DFT results

crystal & space group & case & method & remark & result \\
\hline
PrTiN2 & R-3m & (10-14) surface & r²SCAN & on (10−14), with the saddle 0.47 eV below the gas & NH3 dissociation barrier starting from the gas-phase molecule at the r2SCAN level 0.00 eV \\
ZnHf4N3 & No. 194 & - & r²SCAN & - & bulk elastic modulus 198 GPa \\
Ca4V2O9 & No. 165 & - & HSE & - & computed minimum direct band gap 3.68 eV \\
AgCuHgGeTe4 & No. 82 & - & r2SCAN+rVV10 & - & formation enthalpy -0.10 eV per atom \\